Q: What does DFT (PBE) give for a (103) slab of barium silver arsenide BaAg<sub>2</sub>As<sub>2</sub> (space group I4/mmm, No. 139)?
A: The E<sub>surf</sub> is 0.31 J m-2.

Task: estimate the DFT (PBE) result for the (110) fluorite-type iron disilicide surface.
Answer: E<sub>surf</sub> 1.16 J m-2

Task: estimate the DFT (r2SCAN) result for the (001) Co<sub>2</sub>LaB<sub>2</sub>C surface (space group I4/mmm, No. 139).
Answer: E<sub>surf</sub> 1.72 J m-2

Q: What does r2SCAN+rVV10 give for a (100) slab of tantalum nitride Ta<sub>4</sub>N<sub>5</sub> (space group I4/m, No. 87)?
A: The E<sub>surf</sub> is 2.25 J m-2.

Q: What does DFT (r2SCAN) give for the (110) surface of LiLu2Pd (space group Fm-3m)?
A: The E<sub>surf</sub> is 1.08 J m-2.

Task: estimate the DFT (PBE) result for the (211) Ba<sub>3</sub>GeO surface (space group Pm-3m, No. 221) (remark: perhaps lowered by a distortion).
Answer: E<sub>surf</sub> 0.42 J m-2

Q: What does r2SCAN+rVV10 give for a (331) slab of RhH<sub>2</sub> (rhodium dihydride) (space group Fm-3m, No. 225)?
A: The E<sub>surf</sub> is 1.29 J m-2.

Task: estimate the r2SCAN+rVV10 result for a (110) slab of YAu<sub>2</sub> intermetallic (space group I4/mmm, No. 139).
Answer: E<sub>surf</sub> 1.24 J m-2

Q: What does r2SCAN+rVV10 give for the (100) Heusler SnTiRu<sub>2</sub> surface (space group Fm-3m, No. 225)?
A: The E<sub>surf</sub> is 2.96 J m-2.

Task: estimate the r2SCAN+rVV10 result for the (001) surface of Cs2YbI2Cl2 (space group I4/mmm).
Answer: E<sub>surf</sub> 0.13 J m-2

Q: What does DFT (PBE) give for the (10-10) surface of C14 Laves phase ScTc2 (space group P63/mmc)?
A: The E<sub>surf</sub> is 2.13 J m-2.

Q: What does DFT (PBE) give for a (0001) slab of lanthanum lead selenide La<sub>5</sub>Pb<sub>3</sub>Se (space group P6<sub>3</sub>/mcm, No. 193)?
A: The E<sub>surf</sub> is 0.80 J m-2.

Q: What does DFT (r2SCAN) give for a (20-23) slab of LaAuSn intermetallic (space group P6<sub>3</sub>mc, No. 186)?
A: The E<sub>surf</sub> is 1.03 J m-2.

Q: What does DFT (r2SCAN) give for a (11-22) slab of lanthanum aluminum silicide LaAlSi (space group P-6m2, No. 187)?
A: The E<sub>surf</sub> is 1.08 J m-2.

Task: estimate the r2SCAN+rVV10 result for the (10-12) Ba<sub>3</sub>BO<sub>3</sub>As surface (space group P6<sub>3</sub>/mmc, No. 194) (alternative termination) (remark: may be polar).
Answer: E<sub>surf</sub> 1.23 J m-2

Task: estimate the r2SCAN+rVV10 result for a (100) slab of TiO(SO<sub>4</sub>) (titanyl sulfate) (space group C2/c, No. 15).
Answer: E<sub>surf</sub> 0.61 J m-2